formula; symmetry; method; result; measured
Ta3Ni3BP2; P-6, no. 174; r2SCAN meta-GGA; net moment 0.00 μB per atom; -
ilmenite-type NiMnO3; -; r2SCAN+U fit to orders, Monte Carlo; Curie temperature by the fit to orders 244 K; Curie temperature 437 K (ilmenite)
Ge3N4; P-43m; r2SCAN meta-GGA; calculated band gap 2.17 eV; -
U2Ti; P6/mmm, no. 191; GGA-PBE; energy of formation -0.08 eV per atom; -